formula, space group, method, result
AuGaN₂V₄, "P-6m2, #187", r2SCAN meta-GGA, ε_2^inter(3 eV) 14; ε_2^inter(5 eV) 11
SrNiRuP2, I-4m2, r2SCAN meta-GGA, ε_2^inter(0.5 eV) 38; ε_2^inter(0.75 eV) 30; ε_2^inter(1 eV) 18; ε_2^inter(1.25 eV) 17; ε_2^inter(1.5 eV) 13; ε_2^inter(2 eV) 12